beryllium zinc telluride (BeZn₃Te₄) (#121), (100) slab, 14.9 Å film by DFT (PBEsol) → surface formation energy 0.90 J/m²
LuB2C2 (P4/mbm), N substituting for C, 12.5% N by DFT (r2SCAN) → density of states within about 0.4 eV of the Fermi energy 0.171 states/eV per atom
WGeSi (#107) by OFR2 → density of states within about 0.4 eV of the Fermi energy 0.189 states/eV per atom
aluminum telluride (Al₂Te₃) (#9), (010) slab, 6.3 Å film by hybrid DFT (HSE06) → surface formation energy 0.29 J/m²
chromium nitride (Cr₃N₂), (0001)-oriented film, about 7 Å thick, with O for the outermost N by HSE03 → density of states within about 0.2 eV of the Fermi energy 0.763 states/eV per atom
manganese sulfide (MnS₂) (#166), 2D sheet, 4 layers by DFT-LDA → vacuum work function 5.87 eV
SrPt2ZnIn (I-4m2), Cd substituting for Zn, 1 in 5 by DFT (r2SCAN) → substitution energy E_sub 0.15 eV
intermetallic SrMg₄Ga₂(100) surface (#65), 11.3 Å film by DFT (r2SCAN) → surface formation energy 0.92 J/m²
AuScOSe (#4) by DFT (PBEsol) → unit-cell edge length a 5.426 Å, b-axis length 5.416 Å, cell length c 10.53 Å
intermetallic Mg₂Sc₂Au₃Zn (#115), lead substituting for magnesium, 1 in 8 by OFR2 (remark: doubtful: it includes the strain energy of another functional's geometry) → substitution energy E_sub 0.81 eV
hafnium nitride (Hf₆N₅) (#12), neutral interstitial hydrogen, 33-atom cell by DFT (r2SCAN) → largest displacement magnitude among host-lattice atoms 0.038 Å
ordered Cs₀.₅Rb₀.₅AuS₂ (#83) by PET-MAD-S 1.6 (machine-learned potential) → Voigt–Reuss–Hill shear modulus 14.45 GPa, polycrystalline Young's modulus (Hill) 37.09 GPa, highest Γ-point phonon frequency of the simulation cell 331.5 cm-1, E_mix (ref. RbAuS₂ and CsAuS₂, both P4/mbm) 1.563 meV/atom, polycrystalline Poisson's ratio ν (Hill average) 0.283, longitudinal sound velocity vl (polycrystalline) 2.957 km s⁻¹
intermetallic HfRhAl (#62), tin substituting for aluminum, 1 in 8 by DFT (PBEsol) → substitution energy E_sub 0.66 eV
intermetallic ZrNi₂Cu₃ (#65) by DFT (r2SCAN) → volume per atom 13.1 A^3/atom
inverse Heusler Mn2CoGa (F-43m), (110) surface, 8.0 Å film by HISS (remark: doubtful) → vacuum work function 4.57 eV
yttrium scandium oxide (Y₂Sc₂O) (#123), neutral vacant scandium site (14-fold site), 30-atom cell by hybrid DFT (HSE06) → density of states within about 0.4 eV of the Fermi energy 0.853 states/eV per atom